According to DFT-r2SCAN, orthorhombic Zr2RuPt5 intermetallic (Pbam, orthorhombic) has a reflectance at a wavelength of 450 nm of 58 %, a reflectance at a wavelength of 550 nm of 55 %, a reflectance at a wavelength of 633 nm of 53 % and a reflectance at a wavelength of 650 nm of 53 %.
According to DFT-r2SCAN, trigonal HfTiSbAs (P-3m1, trigonal) has a reflectance at a wavelength of 450 nm of 48 %, a reflectance at a wavelength of 550 nm of 46 %, a reflectance at a wavelength of 633 nm of 49 % and a reflectance at a wavelength of 650 nm of 48 %.